Computed values

Formula & Symmetry & Theory & Remark & Calculated smallest direct gap [eV] \\
\hline
Ga3Al5Sb7As & R3m, No. 160 & DFT-HSE06 & - & 0.808 \\
KLi3Ta4O12 & Im-3 & DFT-PBEsol & - & 3.069 \\
CrMoP8 & C2 & DFT-HSE06 & doubtful & 0.246 \\
InAl2As2Sb & Cm, No. 8 & vdW-DF-cx & - & 0.737 \\